Calculated properties

[PBE] Al3YLa2O9 (P-3m1): V/N = 10.8 Å³/atom